Simulation summary

4H-silicon carbide, vanadium at the Si position next to the C vacancy, 4H polytype, charge +1, spin 1, on the hexagonal site of C and the hexagonal site of Si, about C3v symmetry, nucleus: Si with 3 C at 1.86 Å, 2.95 Å from the atom with the most spin, mean of 3 alike by DFT-HSE06 (remark: the isotropic part lacks core polarization) → eigenvalue of A(²⁹Si) closest to zero -1.17 MHz, middle principal silicon-29 HFC value by magnitude 4.29 MHz, ²⁹Si HF tensor principal value Aii (largest in magnitude) 4.83 MHz